Simulation summary

DFT (r2SCAN) run on SmAgAs2 in Pnma finished: ε2 at 0.5 eV excluding the intraband (Drude) term = 15, ε2 at 0.75 eV excluding the intraband (Drude) term = 11, ε2 at 1 eV excluding the intraband (Drude) term = 12, ε2 at 1.25 eV excluding the intraband (Drude) term = 16, ε2 at 1.5 eV excluding the intraband (Drude) term = 19, ε2 at 2 eV excluding the intraband (Drude) term = 18
DFT (r2SCAN) run on Ag1 F1 S1 in P1̄, no. 2 finished: abs. cross section per particle volume (small sphere in water, 400–700 nm) = 36 μm²/μm³, abs. cross section per particle volume (small sphere in water, 700–1350 nm) = 6.1 μm²/μm³
r²SCAN+rVV10 run on Bi2 Ga1 La7 N2 in I4/mmm, no. 139 finished: modulus of rigidity = 32.4 GPa, E-modulus = 83.1 GPa, Poisson ratio (ν) = 0.28, density ρ = 7.33 g/cm3, bulk modulus (K) = 63.2 GPa, universal anisotropy index A^U = 0.42
DFT (r2SCAN) run on Mo3 N1 Ni2 in P4₁32, no. 213 finished: CIE 1976 lightness = 84, a* value = 0.00, CIELAB b* = 1, colour coordinate C* (CIELAB) = 1